DFT results

At the r2SCAN+D3(BJ) level, C12H12CrO6 (space group #146) (under 1.5 GPa) shows a lowest optical phonon frequency at Γ (imaginary shown as negative) of 83.55 cm^-1.
According to PET-MAD-S 1.6 (machine-learned potential), Ba2Ag2HfS5 (space group C2/m) has a lowest optical phonon frequency at Γ (imaginary shown as negative) of 26.26 cm^-1.
At the MACE-MPA-0 (machine-learned potential) level, GeRu3 (space group #194) shows a lowest optical phonon frequency at Γ (imaginary shown as negative) of -65.06 cm^-1.
According to DFT (PBEsol), Co5PtTiW (space group #25) has a lowest optical phonon frequency at Γ (imaginary shown as negative) of 120.2 cm^-1.
According to WC, AgZn2Zr (space group #225) has a lowest optical phonon frequency at Γ (imaginary shown as negative) of 126.8 cm^-1, an optical reflectance for 589 nm light of 47.75 %, a refractive index n (λ = 589 nm) of 2.972, a k at 589 nm of 2.641, a refractive index n (λ = 193 nm) of 1.529 and a k at 193 nm of 2.497.
At the SevenNet-l3i5 (machine-learned potential) level, Hf8SiC3 (space group R-3m) shows a lowest optical phonon frequency at Γ (imaginary shown as negative) of 78.99 cm^-1.
At the EAM (force field) level, PtPd2Au (space group P4/mmm) shows a lowest optical phonon frequency at Γ (imaginary shown as negative) of 63.55 cm^-1.
At the PET-OMat-S (machine-learned potential) level, Ag4Ge2MnNiS8 (space group #38) shows a lowest optical phonon frequency at Γ (imaginary shown as negative) of 34.70 cm^-1.
According to MACE-MPA-0 (machine-learned potential), HfFeIr2Co2Al2 (space group P-4m2) has a lowest optical phonon frequency at Γ (imaginary shown as negative) of 96.26 cm^-1.
At the DFT-LDA level, CoNi3 (space group #139) shows a lowest optical phonon frequency at Γ (imaginary shown as negative) of 224.8 cm^-1.
At the DFT-LDA level, BiO4Sc (space group #65) shows a lowest optical phonon frequency at Γ (imaginary shown as negative) of 88.98 cm^-1.
According to PET-OMat-S (machine-learned potential), InPt2Y2 (space group #71) has a lowest optical phonon frequency at Γ (imaginary shown as negative) of 43.78 cm^-1.
According to DFT (PBEsol), LaPd2Zn2 (space group #139) has a lowest optical phonon frequency at Γ (imaginary shown as negative) of 68.87 cm^-1.
According to DFT (PBEsol), CoCu6Pt (space group #187) has a lowest optical phonon frequency at Γ (imaginary shown as negative) of 89.68 cm^-1.
According to SevenNet-l3i5 (machine-learned potential), TiCo4Al3 (space group I4/mmm) has a lowest optical phonon frequency at Γ (imaginary shown as negative) of 147.7 cm^-1.
At the r2SCAN+rVV10 level, C10H24N2NiO6 (space group #5) (under 2 GPa) shows a lowest optical phonon frequency at Γ (imaginary shown as negative) of -55.41 cm^-1.
At the hybrid DFT (HSE06) level, Mo3Pt4Co (space group Cmm2) shows a lowest optical phonon frequency at Γ (imaginary shown as negative) of 82.16 cm^-1.
At the WC level, AlMg2Y3 (space group #164) shows a lowest optical phonon frequency at Γ (imaginary shown as negative) of 91.30 cm^-1.
According to SevenNet-l3i5 (machine-learned potential), CoGe3Hf2Pd3 (space group #38) (remark: doubtful: it relaxed to a cell whose proportions differ from the given one's by over 8%) has a lowest optical phonon frequency at Γ (imaginary shown as negative) of 38.84 cm^-1.
According to DFT (PBEsol), BeSeTeZn (space group #25) (-1% (010) biaxial strain) has a lowest optical phonon frequency at Γ (imaginary shown as negative) of 80.11 cm^-1, an average electronic part of the relative permittivity of 7.617 and a static refractive index n(0) averaged over directions of 2.760.
At the DFT (PBEsol) level, L12 Pd3Ti (+1.2% (111) biaxial strain) shows a lowest optical phonon frequency at Γ (imaginary shown as negative) of 133.8 cm^-1.
According to MACE-MPA-0 (machine-learned potential), CrMn6Ta5 (space group #71) has a lowest optical phonon frequency at Γ (imaginary shown as negative) of 97.42 cm^-1.
According to DFT-LDA, Bi2GeSb2Te7 (space group #164) has a lowest optical phonon frequency at Γ (imaginary shown as negative) of 18.77 cm^-1.
At the DFT (PBEsol) level, LuPt5As (space group P4/mmm) shows a lowest optical phonon frequency at Γ (imaginary shown as negative) of 83.78 cm^-1.
At the PET-OMat-S (machine-learned potential) level, Mn2Ru3Zn (space group #164) shows a lowest optical phonon frequency at Γ (imaginary shown as negative) of 82.17 cm^-1.
According to DFT-LDA, orthorhombic Se2Si (+1.5% (001) biaxial strain) has a lowest optical phonon frequency at Γ (imaginary shown as negative) of 43.31 cm^-1.
At the rVV10 level, HfS2Se2W (space group #164) shows a lowest optical phonon frequency at Γ (imaginary shown as negative) of 25.69 cm^-1.
According to SOGGA, AlAs2In4Sb3 (space group #44) has a lowest optical phonon frequency at Γ (imaginary shown as negative) of 29.60 cm^-1.
According to MACE-MPA-0+D3(BJ) (machine-learned potential), O4SiSr2 (space group #139) has a lowest optical phonon frequency at Γ (imaginary shown as negative) of 145.5 cm^-1.
At the DFT (PBEsol) level, Mg2NSc6 (space group #225) shows a lowest optical phonon frequency at Γ (imaginary shown as negative) of 62.08 cm^-1.
According to PET-OMAD-S (machine-learned potential), Sc4Sb2PTe (space group P4/mmm) has a lowest optical phonon frequency at Γ (imaginary shown as negative) of 47.40 cm^-1.
According to SevenNet-l3i5 (machine-learned potential), Sr2Au2CoO2Se2 (space group I4/mmm) has a lowest optical phonon frequency at Γ (imaginary shown as negative) of -136.9 cm^-1.